| Crystal | Space group | Functional | Remark | Formation energy from the elements [eV/atom] |
|---|---|---|---|---|
| PrAgAl3 | I4mm | PET-OMat-S (machine-learned potential) | - | -0.43 |
| V4WCr3N4 | Amm2 | GGA-PBEsol | - | -0.83 |
| In3GaAl2PN5 | Cm | LDA | doubtful: it includes the strain energy of another functional's geometry | -0.54 |
| Co4ZnGaN2 | P-6m2 | HSE06 | - | 0.24 |
| Ti3SiB | Cmcm | r²SCAN | - | -0.64 |
| BaNi2Ga | P63/mmc | HSE06 | - | -0.31 |
| NbZn2Tl | P4/mmm | optB88-vdW | - | 0.13 |
| Ni4GeSi3 | P4mm | RPA@r2SCAN | doubtful: it includes the strain energy of another functional's geometry | -0.29 |